- Y8As3PSe3 in R-3m: r2SCAN+rVV10 DOS at the Fermi level 0.45 per eV per atom
- Ag3AlCa2 in P6_3/mmc, #194: DFT-r2SCAN DOS at the Fermi level 0.41 per eV per atom
- BCl6Y4 in Pbam, #55: r2SCAN+rVV10 DOS at the Fermi level 0.33 per eV per atom
- Rh3Sn in I4/mmm: DFT-r2SCAN DOS at the Fermi level 0.89 per eV per atom
- AlCuTi2 in P4/mmm, #123: DFT-r2SCAN DOS at the Fermi level 0.55 per eV per atom
- VNi6Pt5 in Immm: DFT-r2SCAN DOS at the Fermi level 1.00 per eV per atom
- Ga2MnNb6 in P-62m, #189: DFT-r2SCAN DOS at the Fermi level 0.73 per eV per atom
- MoTi6Zn5 in Cmmm, #65: DFT-r2SCAN DOS at the Fermi level 0.81 per eV per atom
- AgAu2Mg in Pmmn, #59: DFT-r2SCAN DOS at the Fermi level 0.24 per eV per atom
- Al2FeMn in Pmmm, #47: DFT-r2SCAN DOS at the Fermi level 0.40 per eV per atom
- AuSnSr2 in P4/mmm, #123: DFT-r2SCAN DOS at the Fermi level 0.42 per eV per atom
- AlCCrV in P6_3mc, #186: DFT-r2SCAN DOS at the Fermi level 0.50 per eV per atom
- Tl3NpSn2Te6 in C2/m: r2SCAN+rVV10 DOS at the Fermi level 0.59 per eV per atom
- BaCoSn in P4/nmm, #129: r2SCAN+rVV10 DOS at the Fermi level 0.66 per eV per atom
- Mg2RhZn in Cmcm: DFT-r2SCAN DOS at the Fermi level 0.33 per eV per atom
- Au4Bi5Ge in C2/m, #12: r2SCAN+rVV10 DOS at the Fermi level 0.44 per eV per atom
- Sc2SnAs in Cmcm: DFT-r2SCAN DOS at the Fermi level 0.37 per eV per atom
- iridium ditelluride in C2, #5: r2SCAN+rVV10 DOS at the Fermi level 0.25 per eV per atom
- Rh9Ti2Zn in P4/mmm, #123: DFT-r2SCAN DOS at the Fermi level 0.96 per eV per atom
- ordered Sr0.5Ca0.5CdPb in P3m1, #156: DFT-r2SCAN DOS at the Fermi level 0.092 per eV per atom
- AlSbTi4 in C2/m, #12: DFT-r2SCAN DOS at the Fermi level 0.68 per eV per atom
- MgZrNiRh in F-43m: DFT-r2SCAN DOS at the Fermi level 0.64 per eV per atom
- Ho3Cu4Si4 in Immm: DFT-r2SCAN DOS at the Fermi level 0.20 per eV per atom
- Y5Ru2Te2 in Cmce: r2SCAN+rVV10 DOS at the Fermi level 0.41 per eV per atom